Formula	Space group	System	Method	Remark	Ta–Se nearest-neighbour bond length for charge +1 [Å]
cristobalite-like GeSe2	#122	interstitial Ta atom (Ta_i)	r²SCAN+rVV10	this charge state isn't settled	2.45